DFT results

compound, space group, system, method, remark, result
gas-phase EI fragmentation IF3 + e⁻ → [IF2]⁺ + F + 2e⁻, -, -, ωB97M-V//ωB97X-D3(BJ), not checked against measurements, thermochemical threshold energy at 0 K 12.83 eV
O-deficient site (V_O) with added H close to the a-HfO2/a-InGa3Zn2O8 interface, -, 1.4 Å from interface 1 on the amorphous InGa3Zn2O8 side, r2SCAN, one site in one model; a metastable level in HSE06; the glass itself may hold the carrier; the passivant doesn't stay bonded at the defect; includes a wider rearrangement of the stack; the same calculation in HSE06 missed its lab check, transition level above valence band of amorphous InGa3Zn2O8 (+2/+1) 1.45 eV
the reaction Rh(CH2CHCH2)2(CH2CHCH)* → Rh(CH2CHCH2)2* + CH2CHCH* on Si-terminated MnP-type RhSi(011) (axes b < a < c), -, -, harmonic transition-state theory on RPBE//rev-vdW-DF2, "the saddle has no imaginary mode on a rigid slab; the barrier may be too low, as DFT didn't follow the whole path", "log10 of the forward rate constant in s⁻¹ (200 °C) 8.7; log10 of the forward rate constant in s⁻¹ (300 °C) 9.5; log10 of the forward rate constant in s⁻¹ (400 °C) 10.1; log10 of the backward rate constant in s⁻¹ (300 °C, per site at unit coverages) 0.6"
GaN (P63mc) with Te on 2.78% of the N sites (1.2×10²¹ cm⁻³), -, "periodic array of neutral dopants, at the undoped r2SCAN lattice, no spin-orbit coupling", r2SCAN, the same calculation in HSE06 missed its lab check, optical effective mass along c (undoped host with as many electrons in rigid bands) 0.429 m_e; optical effective mass perpendicular to c (undoped host with as many electrons in rigid bands) 0.482 m_e
interstitial H in amorphous In-Ga-Zn-O with an In:Ga:Zn atomic ratio of 1:1:2, -, -, HSE06 (relaxed in HSE06), "a learned potential made the glass; not checked against measurements; the RPA puts such levels lower in energy; some of its traps are shallow in r2SCAN, and may ionise in a larger cell", "standard deviation over sites of the transition level (+1/-1) 0.23 eV; standard deviation over sites of the transition level (+1/-1, after any downhill hop at each charge) 0.23 eV"
the gas-phase dissociative ionization e⁻ + CrO2H(OiPr) → CrO2(OiPr)⁺ (rearranged) + H + 2 e⁻, -, -, PBE0-D3(BJ)//ωB97X-D3(BJ), not checked against measurements, thermochemical threshold energy at 0 K 10.40 eV
"germanium dangling bond with two Si back-bonds and one Ge back-bond near the SiO2/Si0.75Ge0.25(001) interface, Si0.75Ge0.25 relaxed", -, "1.4 Å into the Si0.75Ge0.25 from interface 1, total charge 0, reaction: Ge• + H2 → Ge-H + H", RPBE + transition-state theory with a kT/h prefactor, "one path at one site in one model; the released atom ends up bonded, not free; the reactants have a lower arrangement; the same calculation in HSE06 missed its lab check", log10 of the zero-point-corrected forward rate per second (at 125 °C) -2.6; log10 of the zero-point-corrected forward rate per second (at 400 °C) 4.0
the second transition state in the aqueous cleavage of the Si-N bond of Si(NH2)3-NHSi(CH3)3 (a cluster model of SiCN) by OH⁻, -, "3 further explicit waters, etchant at 1 mol/L, associative path; at this point: H transfer", B3LYP-D4/C-PCM, -, Si-N distance (bond to the leaving group) 1.968 Å; magnitude of the imaginary frequency 1108 cm-1
the reaction Al(N(CH3)2)2* + TaI5* → Al(N(CH3)2)2I* + TaI4* on Al-terminated Al3Ta(110), -, -, RPBE//rev-vdW-DF2, -, activation barrier from the separately adsorbed reactants 0.24 eV
"hydroxylated monoclinic HfO2(-111), with 2.3 terminal OH and 2.3 bridging OH per nm²", -, "Cl atom (in Cl3Zr; bonded to Zr, and to Hf of the surface; Cl-Zr 2.61 Å, Cl-surface Hf 2.71 Å) of the adsorbed product of the step O-H* + ZrCl4 → O-ZrCl3* + HCl, coverage 0.76 per nm²", r2SCAN+rVV10, the product may have lower forms, height above the adsorbate-free surface's top heavy atom 0.9 Å
monoclinic arsenic(III) selenide, C2/m, Cl interstitial defect (Cl_i), DD-RSH-CAM, a lower state may be missing; not converged with the cell's size; this method missed its lab check, transition level above valence band (+1/-1) 0.57 eV; transition level below conduction band (+1/-1) 0.36 eV
surface reaction CCHC(CHC)CHC_ads → CCHCCHC_ads + CHC_ads over Ni(111), -, -, RPBE//rev-vdW-DF2, not checked against measurements, reaction energy (each species adsorbed separately) 0.24 eV
TaReSi, P-62m, r2SCAN structure, HSE06 + Boltzmann transport with a constant mean free path, not checked against measurements, "transverse orbital magnetoresistance Δρ/ρ (averaged over three axes, with field times mean free path at 100 T nm) 2.0 %; transverse orbital magnetoresistance Δρ/ρ (averaged over three axes, with field times mean free path at 1000 T nm) 43 %; longitudinal orbital magnetoresistance Δρ/ρ (averaged over three axes, with field times mean free path at 100 T nm) 0.82 %; longitudinal orbital magnetoresistance Δρ/ρ (averaged over three axes, with field times mean free path at 1000 T nm) 13 %"
"hydroxylated α-Al2O3(0001), with 15.3 bridging OH per nm²", -, "adsorbed product of the step O-H* + SiH2I2 → O-SiH2I* + HI, coverage 0.73 per nm²", r2SCAN on r2SCAN+rVV10 geometries, the product may have lower forms, shift of the vacuum level by the adsorbate (relative to the adsorbate-free surface) 0.81 eV
Si36N22C28H54 model of a-SiCN:H at 39 at% H, -, "reaction Si-CH3 + HF → Si-F + CH4 of one molecule with one Si-CH3 bond, product configuration for scission of one 1.86 Å bond selected as typical, originally with 3 N and 1 C on the attacked Si and 3 H and 1 Si on the outgoing C, whose other bonds lay at 109°, 112° and 113° to it", r2SCAN+rVV10, the glass is a bond-switching model, Bader charge of the attacked Si 3.14 e; Bader charge of the molecule's F -0.86 e
isolated Pd⁰–Sn⁰ atom pair, -, "lowest state found, E(AB) − E(A) − E(B)", scalar-relativistic LDA, not checked against measurements, interaction energy (0.35 Å apart) 8787.8 eV; interaction energy (0.4 Å apart) 6055.6 eV; interaction energy (0.45 Å apart) 4369.8 eV; interaction energy (0.5 Å apart) 3252.3 eV; interaction energy (0.6 Å apart) 1850.4 eV; interaction energy (0.7 Å apart) 1056.9 eV
"atomic Cl adsorbed on bare CoSi2(111), ending in a Si-Co-Si trilayer", -, coverage of 0.91 × 10¹⁴ cm⁻², RPBE, -, shortest bond from adsorbate Cl to surface Si 2.19 Å
the reaction cyclo[C(CH2CH3)(SiH3)CHCHCHCH]* → (EtCp)* + SiH3* on Si-terminated NiSi2(111), -, -, harmonic transition-state theory on RPBE//rev-vdW-DF2, "the reactant is unbound in this method, so this means little", log10 of the forward rate constant in s⁻¹ (200 °C) 6.1; log10 of the forward rate constant in s⁻¹ (300 °C) 7.4; log10 of the forward rate constant in s⁻¹ (400 °C) 8.3
"solution-phase oxidation by HO2⁻ of the Si–Sn linkage in SiH3–SnH3 (a cluster mimicking SiGeSn, with water as solvent)", -, multistep oxidation in 1 M etchant with 3 extra explicit solvent waters, DLPNO-CCSD(T)/CBS//B3LYP-D4 plus ωB97M-V/SMD solvation, this method missed its lab check, "Gibbs energy of the reactant complex relative to the separated reactants (25 °C) 16.6 kJ/mol; Gibbs energy of the first transition state relative to the separated reactants (Si-O forms, 25 °C) 35.0 kJ/mol; Gibbs energy of the intermediate relative to the separated reactants (adduct, 25 °C) 20.4 kJ/mol; Gibbs energy of the second transition state relative to the separated reactants (Sn-O forms, Si-Sn breaks, O-O breaks and H transfer, 25 °C) 34.8 kJ/mol; Gibbs energy of the product complex relative to the separated reactants (25 °C) -421.6 kJ/mol"
trigonal Pd2Al3, P-3m1, "Pd antisite on the Al site (PdAl), crystallographic orbit of multiplicity 1, site-symmetry group -3m.", RPBE + dilute-defect thermodynamics with r2SCAN vibrations, not checked against measurements, log10 of the equilibrium concentration per lattice site at 400 °C (stoichiometric crystal) -18.1; log10 of the equilibrium concentration per lattice site at 400 °C (0.2 at.% excess Al) -19.0; log10 of the equilibrium concentration per lattice site at 400 °C (0.2 at.% excess Pd) -16.8
an extra Zn atom in amorphous TiN, -, "relaxed from the largest voids, mean over sites", r2SCAN, this method missed its lab check; a learned potential made the glass; single hops understate the barrier to diffusion, barrier of the easiest single hop 1.52 eV; solution energy at the easiest hop's saddle (against bulk Zn) 2.89 eV
cubic nickel monoaluminide, Pm-3m, "Nb on Ni's site at the antiphase boundary on (112), R = 1/2[11-1]", PBEsol on r2SCAN geometries, "not checked against measurements; may be too low, as whole planes slid", "segregation energy (on the site nearest the fault plane, negative if bound) -1.140 eV"
bare Ru(0001), -, "surface Ru atom (bonded to H and 9 Ru; level with the adsorbate-free surface's top heavy atom) beside intact adsorbed SiHMe3, coverage 0.99 per nm²", r2SCAN on r2SCAN+rVV10 geometries, "at best metastable, as a reacted form is lower", "Bader charge of Ru (ground state) 0.00 e; Bader charge of Ru (with the core hole, counting its charge) -0.26 e"
gaseous OsCl⁺, -, "quintet, cation of: osmium monochloride", ωB97X-D3(BJ), -, Hirshfeld charge on the Os atom 0.88 e; Hirshfeld charge on the Cl atom 0.12 e; Hirshfeld spin population on the Os atom 3.60; Hirshfeld spin population on the Cl atom 0.40